| Formula | Space group | System | Method | Remark | Result |
|---|---|---|---|---|---|
| AlBr2Cl* on Al-terminated Al3Ti(110) | - | - | detailed balance with unit sticking on optB88-vdW//rev-vdW-DF2 | the same calculation in rev-vdW-DF2 missed its lab check on binding energies | common logarithm of the desorption rate coefficient k_des in s⁻¹ at 200 °C -4.9; common logarithm of the desorption rate coefficient k_des in s⁻¹ at 300 °C -1.1; common logarithm of the desorption rate coefficient k_des in s⁻¹ at 400 °C 1.5 |
| Hg3NbF6 | P-31m, no. 162 | crystal structure from r2SCAN | DFT (PBEsol) | without dispersion, so weakly bound layers or chains may lie too far apart | Sharvin conductance per unit area through the (0001) plane 0.00478 ×10¹⁵ S/m²; Sharvin conductance per unit area through the (10-10) plane 0.389 ×10¹⁵ S/m²; Sharvin conductance per unit area through the (11-20) plane 0.386 ×10¹⁵ S/m²; Sharvin conductance per unit area through the (10-11) plane 0.335 ×10¹⁵ S/m² |
| amorphous In-Ga-Zn oxide (In:Ga:Zn = 2:1:2) | - | O atom (neighbours Ga at 1.80 Å (which has 4 O), In at 2.11 Å (5 O), In at 2.17 Å (5 O); 1.6 Å from the defect) at an O vacancy (charge +2; the missing O was bonded to 2 In, 1 Ga and 1 Zn; nearest metals Zn at 2.0 Å, Ga at 2.4 Å, In at 2.4 Å, In at 2.4 Å and Zn at 3.2 Å), 1 eV broadening, energy scale calibrated to ZnO's measured peak | r²SCAN with a full core hole | not checked against measurements; a learned potential made the glass; includes a lasting rearrangement of the glass | absolute height of the 1st of 4 peaks in the oxygen K-edge absorption spectrum 1.12 Mb; X-ray absorption cross-section σ at the 2nd of 4 O K-edge peaks 0.88 Mb; O K-edge XAS peak height (absolute cross section, 3rd of 4 peaks) 0.49 Mb; photoabsorption cross-section σ at O K-edge peak 4 of 4 0.58 Mb |
| Al,W-codoped polar orthorhombic Hf0.5Zr0.5O2 (Pca2₁) with 12.5% Al and 6.25% W on the cation sites | - | fully relaxed Hf13Zr13Al4W2O64 supercell, one special quasi-random structure | DFT-LDA | not checked against measurements | one third of the trace of the optical dielectric tensor 5.36 |
| bare W(110) surface | - | reaction Ru(tmm)(CO)3 → C7H5O3Ru* + H* (by C-H scission; Ru(tmm)(CO)3 = tricarbonyl(trimethylenemethane)ruthenium) at a full inhibitor layer of butanethiol (bound by BuSH → C4H9* + S* + ½ H2; 2.7 per nm²), surface cell area 1.48 nm² | r²SCAN+rVV10 | an unconfirmed saddle; the inhibitors move aside, over an unknown barrier | reacting C-H distance at the transition state 1.46 Å; reacting H-W distance at the transition state 1.85 Å; reacting C-W distance at the transition state 2.17 Å |
| bare Co(0001) | - | gain peak (mostly the antisymmetric C-H stretch of CH3 bonded to C) in the infrared difference spectrum (after less before, reacting groups only, field normal to the surface, 20 cm-1 line width) of the step EtSH → SEt* + H* (EtSH dissociates at a bond to H), 0.8 nm² cell | r²SCAN+rVV10 | such values missed their lab check in r2SCAN+rVV10; the product may have lower forms | harmonic vibrational frequency 3072 cm^-1 |
| clean Si(100)-p(2×2) with buckled dimers | - | etch step CHF3(g) → CHF2 (on 1 Si) + F (on 1 Si) (CHF3 breaking its C-F bond), 1.18 nm² supercell | r²SCAN+rVV10 | - | r(F-C) at the TS, bond broken 1.82 Å; lower bound on the imaginary frequency of the transition state 411 cm^-1 |
| a-SiO2 with a surface OH coverage of 4.1 per nm² | - | reaction C4H10O3P* + H* → C4H10 + HO3P* at a full inhibitor layer of butylphosphonic acid (bound by BuPO3H2 + OH* → PC4H10O3* + H2O; 3.4 per nm²), surface cell area 1.45 nm² | transition-state theory on HSE06-D3(BJ)//r²SCAN+rVV10 | r2SCAN+rVV10 missed its lab check on layers' densities and losses; one patch of a glass that a learned potential made; the slab has a lower form; with estimated vibrations | log10 of the forward reaction rate constant in s⁻¹, T = 250 °C -20.5 |
| gas-phase reaction Zn(dmae)2 → Zn(dmae) + dmae | - | dmae: 2-dimethylaminoethoxo | a collision-limit estimate on CCSD(T)//PBE0-D3(BJ) | not checked against measurements | log10 of an upper bound on the high-pressure rate constant in s⁻¹ at 200 °C -27.4; log10 of an upper bound on the high-pressure rate constant in s⁻¹ at 300 °C -18.8; log10 of an upper bound on the high-pressure rate constant in s⁻¹ at 400 °C -12.8 |
| amorphous In-Ga-Zn oxide (In:Ga:Zn = 10:1:1) | - | In atom (bonded to 5 O at 2.03 to 2.24 Å), defect-free, quenched sample 2 | HSE06 on r²SCAN geometries | such values missed their lab check, which had only other elements; a learned potential made the glass | ¹¹⁵In C_Q -266 MHz |
| gaseous IrCp(CO)(CNMe) | - | name: carbonyl(cyclopentadienyl)(methyl isocyanide)iridium | B2GP-PLYP-D3(BJ)//ωB97X-D3(BJ) | not checked against measurements | vertical IP 6.82 eV; adiabatic IP 6.67 eV |
| a 5-layer stack of WSe2 in AbA BaB AcA CaC AcA stacking | - | sites lettered from the bottom, anions in capitals | r²SCAN+rVV10 | not checked against measurements | Γ-point valence band edge referenced to the upper vacuum level -5.081 eV; proportion of the valence-band-edge state localised in layer 1 from the bottom 3 %; proportion of the valence-band-edge state localised in layer 2 from the bottom 18 %; proportion of the valence-band-edge state localised in layer 3 from the bottom 39 %; proportion of the valence-band-edge state localised in layer 4 from the bottom 33 %; proportion of the valence-band-edge state localised in layer 5 from the bottom 8 % |
| interstitial B in amorphous Ti37Al27C36 | - | starting positions at the largest voids, after relaxation, mean over sites | r2SCAN meta-GGA | this method missed its lab check; a learned potential made the glass; the glass settled further at some sites; single hops understate the barrier to diffusion | lowest single-hop migration barrier 1.17 eV; E_sol at the saddle point of the easiest hop, referenced to bulk B 1.19 eV |
| cymene adsorbed on Ru(0001) | - | cymene: p-cymene | RPBE//rev-vdW-DF2 | the same calculation in rev-vdW-DF2 missed its lab check | chemisorption or physisorption energy (negative if bound) -0.12 eV; ΔE_f [CH4(g)/H2(g) reference] 9.88 eV |
| diamond-cubic Ge | Fd-3m, no. 227 | v_Ge, net spin moment: 1 μB for charge -3, 0 μB for charge -4 | DD-r²SCAN | one charge would lose its carrier to a band | transition level ε(-4/-3) measured from the VBM 0.73 eV; transition level ε(-4/-3) measured down from the CBM -0.02 eV |
| 4H-SiC(0001) surface with each topmost Si atom capped by one OH | - | etch step (*C)3Si(OH) + HF(g) + HF(g) → (*C)2SiF(OH) + *CH + HF(g) (HF breaking the Si-C back bond, with a second HF as the proton's relay), cell area 0.98 nm² | transition-state theory on rev-vdW-DF2//r²SCAN+rVV10 | r2SCAN+rVV10 missed its lab check on barriers; on the hexagonally stacked one of this polytype's two terraces | base-10 logarithm of the first-order rate constant in s⁻¹ for reaction of the adsorbed reactant at 25 °C -42.4; base-10 logarithm of the first-order rate constant in s⁻¹ for reaction of the adsorbed reactant at 250 °C -18.9; base-10 logarithm of the first-order rate constant in s⁻¹ for reaction of the adsorbed reactant at 600 °C -6.4 |